When the (110) facet of barium calcium tungstate (Ba2CaWO6) (Fm-3m) (11.8 Å thick layer) is calculated with LDA (remark: doubtful: it includes the strain energy of another functional's geometry), the specific surface energy is 1.06 J/m^2.
We ran PET-MAD-S 1.6 (machine-learned potential) on Rh6Mg4InGa (I4/mmm) and found that its bulk modulus K is 130 GPa.
We ran SCAN+rVV10 on PdPtSn (P-62m) (remark: doubtful) and found that its average DOS within approximately ±0.4 eV of the Fermi level is 0.269 states/eV per atom.
When a neutral Al vacancy in Y3CuGa2Al3 (P31m) (27-atom cell, from the pure elements) is calculated with r²SCAN+SOC (remark: doubtful: it includes the strain energy of another functional's geometry), the formation energy is 1.81 eV.
We ran r2SCAN on MoWGe2Si2 (Amm2) and found that its formation energy from the elements is -0.16 eV/atom.
We ran LDA on Cu_Ge in Ba2Ga3Al4Ge (P-4m2) (sublattice concentration 1/4) (remark: doubtful: it includes the strain energy of another functional's geometry) and found that its substitutional energy is 0.43 eV.
When the (100) NbZnGa surface (P4/nmm) (7.3 Å thick layer) is calculated with r²SCAN+SOC, the specific surface energy is 2.04 J/m^2.
We ran r²SCAN+D3(BJ)-ATM on Mo4GaSe8 (I-4m2) and found that its max. atomic spin moment ms is 0.208 μ_B.
We ran HSEsol on the (110) Sc2TiZn3 surface (P4/mmm) (4.6 Å thick layer) and found that its average DOS within approximately ±0.2 eV of the Fermi level is 0.642 states/eV per atom.
We ran PBEsol+DMFT on the (10-10) surface of CrPdAs (P-62m) (11.2 Å film) and found that its max. long-lived d moment (PM state) is 4.290 μ_B and its largest instantaneous d-electron local moment is 4.385 μ_B.
We ran MACE-MPA-0 (machine-learned potential) on neutral Va_Sn in Zn3Sn2O7 (Cmc2_1) (relative to the pure elements, supercell of 48 atoms) and found that its formation energy is 8.85 eV.
When the (10-11) surface of alpha-quartz GeO2 (P3121) (10.3 Å film) is calculated with HSE06, the ionization potential (IP) is 8.60 eV.
We ran MACE-MPA-0+D3(BJ) (machine-learned potential) on a freestanding sheet of cadmium iodide (CdI2) (P-3m1) (4 monolayers) and found that its energy of cleavage is 0.23 J/m^2.
We ran r²SCAN+D3(BJ) on Y substituting for Sc (next to 3 Se and 3 Te) in Sc3Te2Se2 (P-1) (1 in 12) and found that its average DOS within approximately ±0.4 eV of the Fermi level is 0.360 states/eV per atom.
We ran HSE06 on the (11-20) surface of Cs4RbCuSb2 (R-3m) (12.7 Å film) and found that its EA is 1.51 eV.
When a freestanding sheet of InSbTe3 (Pnma) (2 monolayers) is calculated with LDA, the EA is 4.68 eV.
We ran PET-OMat-S (machine-learned potential) on Co2Cu2Ni (C2/m) and found that its formation energy from the elements is 0.10 eV/atom.
We ran r2SCAN on Ir4YBiO12 (C2/m) and found that its average bond length from Bi to its 6 closest atoms is 2.335 angstrom and its average bond length from Y to its 6 closest atoms is 2.297 angstrom.
When Zr_Y (14-fold site) in Y6PtIn2 (P-62m) (sublattice concentration 1/18) is calculated with r2SCAN, the average DOS within approximately ±0.4 eV of the Fermi level is 1.205 states/eV per atom.
When neutral Ga_In in InGa2AlP4 (I-4) (relative to the pure elements, supercell of 40 atoms) is calculated with r²SCAN+D3(BJ), the formation energy is -0.30 eV.
We ran PET-OMAD-S (machine-learned potential) on LaYAgCu (F-43m) and found that its formation energy from the elements is -0.21 eV/atom.
When gadolinium pyrosilicate (Gd2Si2O7) (C2/m) is calculated with DD-PBE0, the computed largest energy gap near the Fermi level is 7.500 eV, the computed HOMO-LUMO gap is 7.500 eV and the max. atomic spin moment ms is 6.934 μ_B.
When a neutral V-on-Ir antisite (next to 11 Ir and 1 V) in VIr8 (I4/mmm) (27-atom cell) is calculated with r2SCAN, the mean outward displacement of first-shell atoms from the defect site is -0.030 angstrom and the maximum atomic displacement in the host lattice is 0.077 angstrom.
We ran r²SCAN+rVV10 on a neutral O interstitial in MgMnO2 (P21/m) (32-atom cell) and found that its computed largest energy gap near the Fermi level is 2.121 eV and its computed HOMO-LUMO gap is 2.121 eV.
We ran r2SCAN on the (110) Ru3GeSi2 surface (P4/mmm) (8.3 Å thick layer) and found that its specific surface energy is 1.56 J/m^2.
We ran r2SCAN on PtAgCuAl3 (Pmm2) and found that its cell length a is 4.156 angstrom, its b lattice parameter is 4.167 angstrom and its lattice constant c is 5.927 angstrom.
We ran PBEsol on Ge substituting for Al in ScNiAl (P31m) (1 in 9) and found that its substitutional energy is -0.60 eV.
We ran HSE06 on the (010) Zr3Ti2N5 surface (Immm) (6.7 Å thick layer) and found that its workfunction is 2.20 eV.
When Pb substituting for Ag (site 1 of 2) in Ag3PSe4 (I-42m) (1 in 12) is calculated with r2SCAN, the cell length a is 6.154 angstrom, the lattice constant c is 10.87 angstrom, the average bond length at the dopant site (4 nearest neighbors) is 2.928 angstrom and the change in average atomic volume is 2.455 %.
When Cu_Ag in AgGa6Sn (P4/mmm) (sublattice concentration 1/4) is calculated with PBEsol, the average DOS within approximately ±0.4 eV of the Fermi level is 0.372 states/eV per atom.
We ran BEEF-vdW on P_C (next to 4 Si) in Ge3Si11C2 (P1) (sublattice concentration 1/4) and found that its average DOS within approximately ±0.4 eV of the Fermi level is 0.129 states/eV per atom.
We ran r2SCAN on Ru_Y (site 1 of 2) in cubic yttria (sublattice concentration 1/16) and found that its cell length a is 10.55 angstrom, its average bond length at the dopant site (6 nearest neighbors) is 2.141 angstrom and its change in average atomic volume is -1.808 %.